First-principles data

1. MgCd3STe3 [R3m], (11-20) surface, 4.5 Å film: HISS computed bandgap energy 3.36 eV
2. tetragonal Pd3RhCa4 [P4/mmm], neutral point defect Pd_{Rh}, 32-atom simulation cell: DFT-r2SCAN average outward breathing displacement of the defect's nearest neighbours 0.034 angstrom, maximum change in position of a host atom 0.034 angstrom